DFT results

GGA-PBEsol run on TiS in No. 187 finished: density of states within about 0.4 eV of the Fermi level = 0.316 states/eV per atom
r2SCAN+SOC run on Nb₈AlGaGe₂ in No. 89 finished: density of states within about 0.4 eV of the Fermi level = 0.671 states/eV per atom
OFR2 run on PtCoCuAl2 in Cm finished: density of states within about 0.4 eV of the Fermi level = 0.677 states/eV per atom
GGA-PBEsol run on Ca₄IrRh₃Ag₂ in No. 8 finished: density of states within about 0.4 eV of the Fermi level = 0.680 states/eV per atom, shear modulus (Hill average) = 31.99 GPa, Young's modulus (Hill average) = 85.49 GPa, highest zone-centre vibration of the computed cell = 236.4 cm⁻¹, energy of mixing from Ca2Rh2Ag and Ca2Ir2Ag in the Immm structure = 7.260 meV/atom, Poisson's ratio (Hill average) = 0.336
HSE run on Pd2Ag2Ga in Fmmm finished: density of states within about 0.4 eV of the Fermi level = 0.230 states/eV per atom, highest zone-centre vibration of the computed cell = 222.9 cm⁻¹
r²SCAN run on Fe2CoB2 in P2/m finished: density of states within about 0.4 eV of the Fermi level = 0.579 states/eV per atom, spin polarisation near the Fermi level = -47.37 %, highest zone-centre vibration of the computed cell = 814.9 cm⁻¹, largest spin moment on one atom = 2.464 μB
optPBE-vdW run on Ir₂SnGeSe₈ in No. 2 finished: density of states within about 0.4 eV of the Fermi level = 0.666 states/eV per atom
HSE run on BaCa3Zn4Ge4 in C2/m, -1.6% uniaxial strain along [001] finished: density of states within about 0.4 eV of the Fermi level = 0.139 states/eV per atom, energy relative to the unstrained cell = 2.429 meV/atom, uniaxial stress, positive in tension = -2.056 GPa